First-principles data

triclinic AuAgK<sub>2</sub>Cs<sub>2</sub>Sb<sub>2</sub> (No. 2) / rev-vdW-DF2 / energy of mixing from CsKAgSb and CsKAuSb in the P21/m structure: -0.586 meV/atom